Calculated properties

[r2SCAN+rVV10] Pb7SnS8 (space group I4/mmm), Ag substituting for Pb (site 1 of 2), 1 in 14: calculated ε(lowest unoccupied) − ε(highest occupied) = 0.000 eV
[r2SCAN meta-GGA] cubic ZrV3N4 (space group Pm-3m, #221): atomic volume = 10 Å^3/atom
[r2SCAN+SOC] orthorhombic BaSrSi (100) surface (space group Pnma, #62), 4.2 Å thick layer: conduction band minimum below the vacuum level = 1.8 eV
[HSEsol] CuSn2 (space group Pnma): calculated bandgap energy = 0.0 eV
[HISS] CsSnS3, (110) surface slab, ~7 Å thick, outermost S replaced by O: conduction band minimum below the vacuum level = 2.2 eV
[MACE-MPA-0 (machine-learned potential)] rhombohedral PdPt3Te3Se5 (space group R3, #146): transverse acoustic velocity vT in polycrystalline form = 1.736 km s⁻¹, Debye temperature from elastic wave velocities = 207.8 K
[HSE06 hybrid DFT] Ni5O8 (space group C2/m) (remark: not the ground state): minimum interatomic distance = 1.819 Å
[SevenNet-l3i5 (machine-learned potential)] cubic ZnInSn (space group F-43m, #216), lithium on the zinc site, 1 of 8 replaced: substitution energy = -0.6 eV
[MS1] orthorhombic Hf3N2O3 (space group Cmc21, #36), phosphorus on the nitrogen site (3-fold site), 1 of 8 replaced: calculated width of the largest electronic gap close to EF = 2.317 eV, calculated ε(lowest unoccupied) − ε(highest occupied) = 2.317 eV
[DFT (PBEsol)] hexagonal Co3Zn (11-20) surface (space group P-6m2, #187), 7.5 Å thick layer: E_vac − EF = 4.5 eV
[r2SCAN meta-GGA] Ga7P3As3Sb (space group R3m), Al substituting for Ga (site 5 of 7), 1 in 21: a-axis length = 3.988 Å, unit cell dimension c = 68.50 Å, average distance from the dopant site to its 4 nearest neighbors = 2.427 Å, per-atom volume change ΔV/V0 = 0.035 %
[r2SCAN+SOC] InSn2Te3 (space group P-3m1), (11-20) surface, 8.8 Å film: conduction band minimum below the vacuum level = 4.3 eV
[SevenNet-0 (machine-learned potential)] monoclinic Mg2Au9 (space group C2/m, #12): min. optical phonon freq. at Γ (imag. as negative) = 36.13 cm⁻¹
[SevenNet-0 (machine-learned potential)] Pd3NiSe4 (space group P42/m), Cr substituting for Pd (site 1 of 2), 1 in 12: substitution energy = 0.5 eV
[SCAN0] pyrite-type GeN2 (space group Pa-3, #205), arsenic on the nitrogen site, dopant: As, 12.5%: calculated width of the largest electronic gap close to EF = 2.776 eV, calculated ε(lowest unoccupied) − ε(highest occupied) = 2.776 eV
[HISS] Ta2MoN3 (space group P-6m2), (11-20) surface, 7.3 Å film: calculated bandgap energy = 0.0 eV
[PBE0] monoclinic Li2MgSnSe2S2 (space group Pc, #7): calculated bandgap energy = 3.9 eV
[HSE06 hybrid DFT] trigonal Ti6Pb2O (space group P-3m1, #164), tin on the lead site, 1 of 6 replaced: substitution energy = -0.9 eV
[DFT-LDA] tetragonal SrCaRh2Ge2 (space group P4mm, #99), lead on the germanium site (site 2 of 2), dopant: Pb, 25%: near-Fermi-level density of states (DOS, window half-width ≈ 0.4 eV) = 0.650 states/eV per atom
[WC] orthorhombic V4NiGa (100) surface (space group Cmmm, #65), 7.8 Å thick layer: near-Fermi-level density of states (DOS, window half-width ≈ 0.2 eV) = 1.055 states/eV per atom
[HSE06 hybrid DFT] monoclinic HfTi11N16 (space group Pm, #6): ΔHf = -1.5 eV per atom
[HSE06 hybrid DFT] orthorhombic SnSi5C6 (space group Pmm2, #25), neutral carbon vacancy (site 1 of 4), cell size N_atoms = 72 (remark: doubtful): total spin magnetic moment of the cell = 0.000 Bohr magnetons
[DFT-LDA] CsRbH2Cl4 (space group I422), (100) surface, 3.6 Å film: ionisation energy = 7.0 eV
[DFT (PBEsol)] YScGa, (100) surface slab, slab thickness of about 8 Å, indexed in the ordered cell, Ga atoms nearest the surface replaced with Al: near-Fermi-level density of states (DOS, window half-width ≈ 0.2 eV) = 1.489 states/eV per atom